DFT results

[r2SCAN] gallium zinc oxide (amorphous, 1 Ga per 5 Zn), O atom (bonded to 4 Zn; 3.15 Å from the defect) at an O vacancy holding one H (charge -1; as H on metal; the missing O was bonded to 4 Zn; nearest metals Zn at 1.6 Å, Zn at 1.8 Å, Zn at 2.1 Å, Zn at 2.3 Å and Zn at 3.1 Å) (remark: such values missed their lab check; a learned potential made the glass; it may ionize in a larger cell; metals trap two of the electrons, and in HSE06 such forms are almost never as stable as charge +1): nuclear quadrupole coupling constant C_Q of ¹⁷O = -2.57 MHz, electric-field-gradient (EFG) asymmetry η = 0.56
[r2SCAN] a-InGaZnO (In:Ga:Zn = 3:1:1), O atom (bonded to 2 In and 1 Ga; to 3 In and 1 Ga without the defect; 3.16 Å from the defect) at an O vacancy (charge +2; the missing O was bonded to 4 In; nearest metals In at 2.2 Å, In at 2.5 Å, In at 2.6 Å, In at 2.7 Å and In at 3.1 Å) (remark: such values missed their lab check; a learned potential made the glass): nuclear quadrupole coupling constant C_Q of ¹⁷O = 4.89 MHz, electric-field-gradient (EFG) asymmetry η = 0.30